Simulation summary

When cubic Sn2Sr6NS (space group Fm-3m, No. 225) is calculated with r2SCAN+rVV10, the number of 5s electrons per tin atom in filled states is 1.7, the occupied Sn 5s band center relative to the Fermi level is -6.06 eV, the number of 5p electrons per tin atom in filled states is 4.1, the occupied Sn 5p band center relative to the Fermi level is -0.58 eV, the number of 2p electrons per nitrogen atom in filled states is 4.9 and the occupied N 2p band center relative to the Fermi level is -1.48 eV.
We ran r2SCAN+rVV10 on triclinic C8H9NO2S (space group P-1, No. 2) and found that its number of 2p electrons per carbon atom in filled states is 2.7, its occupied C 2p band center relative to the valence band maximum is -5.32 eV, its number of 1s electrons per hydrogen atom in filled states is 0.6, its occupied H 1s band center relative to the valence band maximum is -6.69 eV, its number of 2p electrons per oxygen atom in filled states is 4.7 and its occupied O 2p band center relative to the valence band maximum is -3.58 eV.
We ran DFT (r2SCAN) on CaY3S4 (space group I4/mmm) and found that its number of 4d electrons per yttrium atom in filled states is 2.2, its number of 3p electrons per sulfur atom in filled states is 4.8 and its occupied S 3p band center relative to the Fermi level is -5.38 eV.
When monoclinic RhGaCa2O6 (space group P2_1/c, No. 14) is calculated with DFT (r2SCAN), the number of 2p electrons per oxygen atom in filled states is 5.0 and the occupied O 2p band center relative to the Fermi level is -2.93 eV.
When YbRh3B2 (space group P6/mmm) is calculated with DFT (r2SCAN), the number of 2p electrons per boron atom in filled states is 2.3 and the occupied B 2p band center relative to the Fermi level is -4.67 eV.
When triclinic C18H14OS2 (space group P-1, No. 2) is calculated with r2SCAN+rVV10, the number of 2p electrons per carbon atom in filled states is 2.8, the occupied C 2p band center relative to the valence band maximum is -5.10 eV, the number of 1s electrons per hydrogen atom in filled states is 0.7, the occupied H 1s band center relative to the valence band maximum is -5.87 eV, the number of 2p electrons per oxygen atom in filled states is 4.2 and the occupied O 2p band center relative to the valence band maximum is -6.05 eV.
We ran r2SCAN+rVV10 on monoclinic Sn2PaCs3Te6 (space group C2/m, No. 12) and found that its number of 5p electrons per cesium atom in filled states is 6.0, its occupied Cs 5p band center relative to the valence band maximum is -9.05 eV, its number of 6d electrons per protactinium atom in filled states is 2.9, its number of 5f electrons per protactinium atom in filled states is 1.7, its occupied Pa 5f band center relative to the valence band maximum is -1.04 eV and its number of 5s electrons per tin atom in filled states is 1.9.
We ran DFT (r2SCAN) on orthorhombic AgLaCaS3 (space group Pnma, No. 62) and found that its number of 4d electrons per silver atom in filled states is 9.8, its occupied Ag 4d band center relative to the valence band maximum is -3.86 eV, its number of 5d electrons per lanthanum atom in filled states is 1.8, its number of 4f electrons per lanthanum atom in filled states is 0.2, its occupied La 4f band center relative to the valence band maximum is -1.49 eV and its number of 3p electrons per sulfur atom in filled states is 5.0.